{"formula": "Sn₄Y₃", "sg": "Cmcm, #63", "xc": "DFT (r2SCAN)", "product of resistivity and electron mean free path along the least favourable axis [×10⁻¹⁶ Ω m²]": 40.9}
{"formula": "LaNi2GaGe", "sg": "P4/nmm", "xc": "DFT (r2SCAN)", "product of resistivity and electron mean free path along the least favourable axis [×10⁻¹⁶ Ω m²]": 19.1}